DFT results

Formula  Case  Functional  Remark  Vibrational frequency of O in the fixed host (lowest of three modes) [cm⁻¹]  Vibrational frequency of O in the fixed host (middle of three modes) [cm⁻¹]  Vibrational frequency of O in the fixed host (highest of three modes) [cm⁻¹]
added oxygen atom in amorphous Ta50N32O18  in one cell, at the highest saddle of the easiest endless path, with nearby atoms Ta 1.93, Ta 1.97, Ta 2.30, Ta 2.41 Å away  r2SCAN meta-GGA  a learned potential made the glass; no mode is imaginary here, as the unstable one also moves the host  223  252  788